Calculated properties

hexagonal HoCuPb (space group P63mc)
functional: TM
remark: doubtful: it includes the strain energy of another functional's geometry
ΔHf: -0.4 eV/atom

Ga3AlSb4 (space group P-4m2), neutral Sb vacancy (next to 2 Al and 2 Ga), 32-atom cell, from the pure elements
functional: N12
remark: doubtful: it includes the strain energy of another functional's geometry
defect formation enthalpy ΔHf: 3.3 eV

tetragonal Ca6Sc2Cu5Au3 (space group I4mm)
functional: WC
remark: doubtful: it includes the strain energy of another functional's geometry
ΔHf: -0.3 eV/atom

tetragonal MgGa2Se4 (space group P-42m)
functional: r2SCAN
shear modulus (VRH average): 22.58 GPa
E_Hill: 57.84 GPa
elastic stiffness coefficient c11: 67.08 GPa
elastic stiffness coefficient c12: 46.56 GPa
elastic stiffness coefficient c13: 28.59 GPa
elastic stiffness coefficient c33: 59.57 GPa

monoclinic In3AlGa3P2As5 (space group Cm)
functional: r2SCAN
ΔHf: -0.4 eV/atom

orthorhombic MgCrPd6 (space group Pmmm)
functional: r2SCAN
unit cell dimension a: 3.912 Å
unit-cell edge length b: 3.915 Å
lattice parameter c: 7.811 Å

tetragonal TiNb4Mo5 (101) (space group P4/mmm), 12.5 Å thick layer
functional: BEEF-vdW
electronic density of states near the Fermi level (within about 0.2 eV): 0.912 states/eV per atom

orthorhombic VOBr2 (space group Immm), two-dimensional crystal, 3 ML
functional: r²SCAN+D3(BJ)
largest single-site spin moment (m_max): 0.907 μB

tetragonal Ti4MoRu3 (space group P4/mmm)
functional: HSEsol
electronic density of states near the Fermi level (within about 0.4 eV): 0.431 states/eV per atom

tetragonal TaWSi4 (110) (space group P4/mmm), 9.1 Å thick layer
functional: LDA
electronic density of states near the Fermi level (within about 0.2 eV): 0.618 states/eV per atom

NiF3, (11-20)-oriented slab, approximately 10 Å thick, with Br on the outermost F sites
functional: r2SCAN
total magnetic moment per atom: 0.4 μ_B/atom

hexagonal Ni2Zn3Sn2 (space group P63/mmc)
functional: r²SCAN+rVV10
electronic density of states near the Fermi level (within about 0.4 eV): 0.263 states/eV per atom

rhombohedral La4N2O (11-20) (space group R-3m), 3.6 Å thick layer
functional: HSE06
remark: doubtful: it includes the strain energy of another functional's geometry
surface formation energy: 0.5 J/m²

tetragonal VRh4Pt4 (110) (space group I4/mmm), 5.8 Å thick layer
functional: PBEsol+DMFT
maximum dynamically screened moment of a d shell in the paramagnetic state: 0.230 μB
largest instantaneous d-electron local moment: 1.817 μB
m*/m_band: 1.191

tetragonal Ca2BiF (100) (space group P4/nmm), 11.6 Å thick layer
functional: r2SCAN
surface formation energy: 0.7 J/m²

monoclinic ordered LaIn0.5Ga0.5O3 (space group P21/c)
functional: r2SCAN
ΔH_mix relative to LaInO3 (Pnma) and LaGaO3 (Pnma): 16.30 meV atom⁻¹

orthorhombic ordered W0.6Mo0.4Ge0.2Si1.8 (space group Fmm2), neutral point defect V_Mo, supercell of 45 atoms
functional: r²SCAN+rVV10
electronic density of states near the Fermi level (within about 0.4 eV): 0.126 states/eV per atom

trigonal TaNb3W2C3 (space group P3m1), neutral point defect W_Ta, supercell of 36 atoms
functional: r2SCAN
electronic density of states near the Fermi level (within about 0.4 eV): 0.369 states/eV per atom

VNi5In (space group P4/mmm), neutral V-on-Ni antisite (10-fold site), 28-atom cell, from the pure elements
functional: LDA
remark: doubtful: it includes the strain energy of another functional's geometry
defect formation enthalpy ΔHf: 1.1 eV

Ga7P2AsSb4 (space group R3m)
functional: BEEF-vdW
calculated highest occupied to lowest unoccupied eigenvalue gap: 0.000 eV

Sc2RuIr, (110)-oriented slab, approximately 9 Å thick, with Co on the outermost Ir sites
functional: HSE06
total magnetic moment per atom: 0.3 μ_B/atom

trigonal ordered MgSe0.5Te0.5 (11-20) (space group P3m1), 13.2 Å thick layer
functional: mTASK
ionization potential (IP): 6.3 eV

orthorhombic PbSrHfS4 (space group Cmmm)
functional: r²SCAN+SOC
remark: doubtful: it includes the strain energy of another functional's geometry
ΔHf: -1.5 eV/atom

rhombohedral Ta4Mo (0001) (space group R-3m), 4.7 Å thick layer
functional: r2SCAN
surface formation energy: 3.3 J/m²

rhombohedral Co7Pt6 (10-11) (space group R-3m), 8.1 Å thick layer
functional: r2SCAN
electron work function: 4.9 eV

tetragonal ZrTiNbSb (space group I4/mmm)
functional: r²SCAN+SOC
ΔHf: -0.4 eV/atom

tetragonal NbRh (space group P4/mmm), point defect Hf_Nb, 1/16 substitution
functional: r2SCAN
remark: doubtful
substitution energy: -0.7 eV

rhombohedral BaTiH4 (space group R-3m), neutral point defect V_H (9-fold site), relative to the pure elements, supercell of 42 atoms
functional: HSE06
remark: doubtful: it includes the strain energy of another functional's geometry
defect formation enthalpy ΔHf: -1.4 eV

tetragonal TaPd (101) (space group P4/mmm), 11.5 Å thick layer
functional: HSE06
remark: doubtful: it includes the strain energy of another functional's geometry
surface formation energy: 2.3 J/m²

orthorhombic BaLaSi2 (space group Cmcm)
functional: r2SCAN
ΔHf: -0.7 eV/atom

tetragonal Mg4ScSe5 (space group I4/mmm), point defect Ca_Mg (site 2 of 2), 1/20 substitution
functional: PBEsol
substitution energy: -1.5 eV

tetragonal Zr2FeSi2 (space group P4/mbm)
functional: PBEsol
remark: without LO-TO splitting
highest-frequency Γ mode without LO–TO splitting: 444 cm⁻¹